Within LAK ΔSCF on r²SCAN geometries, an O atom (neighbours Ga at 1.84 Å (which has 4 O), In at 2.16 Å (6 O), In at 2.18 Å (6 O), In at 2.52 Å (6 O)) in amorphous In-Ga oxide (In:Ga = 3:1) (defect-free, quenched sample 5) (remark: not checked against measurements; a learned potential made the glass) is found to have an O 1s chemical shift in binding energy, referenced to the average of all O sites in the defect-free film of 0.54 eV. Within r²SCAN, a Fe atom occupying a Zr lattice site in ZrO₂ (zirconia) (P4₂/nmc, tetragonal) (remark: this charge state isn't settled) is found to have a d_min(Fe–O), q = +6 of 1.67 Å, a Fe off-site displacement, q = +6 of 0.85 Å, a d_min(Fe–O), q = +5 of 1.76 Å, a Fe off-site displacement, q = +5 of 0.73 Å, a d_min(Fe–O), q = +3 of 1.79 Å and a Fe off-site displacement, q = +3 of 0.69 Å. Within r²SCAN+rVV10, one H2O molecule in BSG dielectric containing four boron atoms per 15 silicon atoms (represented by Si₃₀B₈O₇₂) (at one cell's bottleneck, in a ring of 6 Si, 2 B and 8 O atoms, centred 2.18 Å from the nearest atom of the undisturbed glass, closest contact H to O 1.62 Å) (remark: not checked against measurements; the glass is a bond-switching model) is found to have an overall permeation barrier along the optimal minimum-energy path (MEP) through the glass, referenced to the isolated gas species of 0.35 eV, a diffusion energy barrier ΔE_diff (top of the easiest pathway through the glass, with the lowest-energy site as zero) of 0.95 eV and a zero-point contribution to the permeation barrier of 0.12 eV. H interstitial close to the Si(001)/HfSiO₄ interface (0.1 Å into the Si from interface 2, the lower (001) face of Si against HfSiO4, bonded to 1 O at charge +1, bonded to 1 Si at charge -1) was studied in r²SCAN (remark: one site in one model; its rebonding leaves an atom further out short of a bond; the same calculation in HSE06 missed its lab check), where its defect effective U parameter centered on charge state 0 equals -0.31 eV. the gas-phase ligand exchange Rh(C2H4)2(acac) + SiH2Cl2 → Rh(C2H4)2Cl + SiH2ClOC(CH3)(CHC(CH3)(O)) (acac: acetylacetonate) was studied in PW6B95-D3(BJ)//ωB97X-D3(BJ) (remark: not checked against measurements; the saddle lies below the separated products), where its 298 K activation enthalpy for the singlet channel measured from the separated-reactant asymptote equals 55.8 kJ/mol. the aqueous cleavage of the Si-Si bond of SiH(SiH3)F-SiH3 (a cluster model of silicon) by OH⁻ (3 further explicit waters, etchant at 1 mol/L, associative path) was studied in ωB97M-V/C-PCM//B3LYP-D4 (remark: this method missed its lab check), where its overall free-energy barrier ΔG‡ (25 °C, largest climb from the reactants or any earlier minimum) equals 29.7 kJ/mol and its log10 k (Eyring, per bond, k in s⁻¹, 25 °C, 1 M etchant) equals 7.6. AbA BcB-stacked Janus bilayer MoSSe (Se-Mo-S/S-Mo-Se) (2 GPa out-of-plane compression, bottom-to-top site notation, anions capitalized) was studied in DFT-LDA (remark: not checked against measurements), where its VB edge position relative to E_vac on the upper side equals -4.607 eV and its E_CBM − E_vac (top side) equals -4.028 eV. Br at an interstitial site in rutile germanium dioxide (P4₂/mnm, tetragonal) (in the lowest-energy configuration along its migration path) was studied in r²SCAN (remark: not checked against measurements), where its minimum eigenvalue of the elastic dipole tensor P(q = +1), electron chemical potential at the VBM (positive for a defect that expands the host) equals 31.0 eV, its elastic dipole tensor, middle principal component, q = +1, EF at VBM, positive if the defect expands the lattice equals 41.5 eV and its largest principal value of the elastic dipole tensor in charge state +1 with the Fermi level at the VBM (positive for lattice expansion) equals 46.7 eV. Within r²SCAN, Pt on Ca's site in CaF2 (Fm-3m) (remark: this charge state isn't settled) is found to have a d_min(Pt–Ca), q = -4 of 2.73 Å and a Pt off-site displacement, q = -4 of 1.32 Å. W(CO)₆ adsorbed on amorphous Al₂O₃ (F: 7.2 nm⁻²) (adsorbed without dissociation, 0.90/nm²) was studied in r²SCAN+rVV10 (remark: one small patch, and a learned potential made the glass; the surface is metastable, as it has a lower form), where its Bader net charge on the adsorbed molecule or its fragments equals 0.01 e and its vacuum level shift ΔE_vac due to adsorption equals -0.93 eV. Within optB88-vdW//rev-vdW-DF2, the reaction MoCl₅* + SiH₃* → MoCl₄* + SiH₃Cl* on the Si-terminated Mo₅Si₃(110) surface (remark: the same calculation in rev-vdW-DF2 missed its lab check; a much lower path may exist; only an estimate, as no saddle converged; further bonds break past the saddle) is found to have an activation barrier with respect to the separately adsorbed reactants of 2.46 eV. An As atom occupying a N lattice site paired with a Zn atom occupying a Ga lattice site in wurtzite gallium nitride (P6₃mc, hexagonal) (charge 0, spin 1/2, about Cs symmetry, nucleus: N with 3 Ga at 1.92 to 1.93 Å and 1 Zn at 1.96 Å, 3.27 Å from the atom with the most spin) was studied in HSE, where its a_iso(¹⁴N) equals 6.90 MHz, its ¹⁴N anisotropic hyperfine constant b (A∥ = a + 2b) equals 3.62 MHz, its ¹⁴N nuclear quadrupole coupling constant equals -0.69 MHz, its quadrupolar asymmetry parameter ηQ equals 0.74, its Voronoi atomic spin population ρ equals 0.066 electrons and its integrated s spin density inside the atomic PAW sphere equals 0.003 electrons. Interstitial Ta in wurtzite BeO (P63mc) was studied in DD-RSH-CAM (remark: a lower state may be missing; spin-orbit coupling matters here, and is left out; less sure for a partly filled d or f shell; the host's gap may be too wide; this method missed its lab check), where its E(0/−) - E_VBM equals 8.56 eV and its E_CBM - E(0/−) equals 3.11 eV. Within HSE06 on r²SCAN geometries, a Zn atom (bonded to 4 O; 3.96 Å from the defect) at interstitial H (charge -1; as a hydroxyl; nearest metals In at 2.5 Å, Zn at 2.5 Å, Zn at 2.6 Å, Zn at 2.6 Å and Zn at 2.7 Å) in amorphous In-Zn oxide (In:Zn = 1:3) (remark: such values missed their lab check; a learned potential made the glass; it may ionize in a larger cell; metals trap two of the electrons, and in HSE06 such forms are almost never as stable as charge +1; includes a lasting rearrangement of the glass) is found to have a ⁶⁷Zn C_Q of 31.5 MHz. Within r²SCAN, a Zn atom (neighbours O at 1.98, 2.02 and 2.05 Å; H at 1.63 Å; nearest metal Ga at 2.90 Å; 1.63 Å from the defect) at interstitial H (charge -1; as H on metal; nearest metals Zn at 1.6 Å, Ga at 1.8 Å, In at 3.1 Å, In at 3.3 Å and In at 3.3 Å) in amorphous oxide with a metal composition of In:Ga:Zn = 3:1:1 (remark: such values missed their lab check; a learned potential made the glass; usually not the lowest form at this charge) is found to have a ⁶⁷Zn C_Q of -10.7 MHz and a ηQ of 0.26. the aqueous equilibrium [Zn(H2O)6]²⁺ + C10H8N2 ⇌ [Zn(C10H8N2)(H2O)4]²⁺ + 2 H2O (ligand, in any protonation state: 2,2′-bipyridine) was studied in r²SCAN-D4/SMD//B3LYP-D4 with 12 explicit outer waters (remark: the same calculation in ωB97M-V/SMD missed its lab check; the method's mean absolute error on like measurements is 2.9 log units), where its common logarithm of the equilibrium binding constant at 25 °C equals 8.2.